| Formula | System | Functional | Remark | 300 °C reverse rate constant per site at unit coverages, log10(k/s⁻¹) |
|---|---|---|---|---|
| reaction Mo(CH2CHCH2)Cp(CO)2* + O* → MoCp(CO)2* + CH2CH(CH2)O* on Mo(321) | - | harmonic transition-state theory on RPBE//rev-vdW-DF2 | the path may rise further; the barrier may be far too high, as the path may not begin at the reactant's lowest pose; only an estimate, as no saddle converged | 0.4 |
| breakdown of surface-bound CH3 to adsorbed CH2 and one H adatom on rhodium (211) precovered with 7.5 × 10¹⁴ CH3/cm² | lateral cell area: 1.07 nm² | harmonic transition-state theory on RPBE//rev-vdW-DF2 | an adsorbed state may be short-lived; the layer rearranges into a higher form than its reference, and a lower one may exist | 8.4 |